Formula & Symmetry & Theory & Enthalpy of formation [eV/atom] \\
\hline
SmBiO$_4$ & C2/c & r²SCAN & -2.17 \\
Rh$_2$Te$_3$ & R-3c & r²SCAN & -0.43 \\
YMg$_3$In$_2$ & C2/m & r²SCAN & -0.29 \\
Rb$_2$BaCd$_2$Se$_4$ & C2/m & r²SCAN+rVV10 & -1.35 \\
Ca$_6$AuSb$_2$ & P-62m & r²SCAN+rVV10 & -0.90 \\
RbPuTe$_4$ & P4/nbm & r²SCAN+rVV10 & -1.00 \\
Zr$_6$Ge$_2$B & P-62m & r²SCAN & -0.68 \\
Nb$_4$ZnC$_2$P & P-6m2 & r²SCAN & -0.67 \\
OsHfK₂O₆ & #225 & r²SCAN & -2.25 \\
UVCl$_6$ & C2/m & r²SCAN+U+rVV10 & -1.89 \\
Ca$_2$ScWO$_6$ & C2/m & r²SCAN+U & -3.16 \\
Y$_2$ZnRhO$_6$ & P2$_1$/c & r²SCAN & -2.53 \\
YMnCuGe$_2$ & I-4m2 & r²SCAN & -0.55 \\
KCd$_2$F$_6$ & P-31m & r²SCAN & -2.26 \\
RbMgScBr$_6$ & P-31c & r²SCAN+rVV10 & -1.88 \\
PtAg$_2$Ga$_8$ & C2/m & r²SCAN & -0.11 \\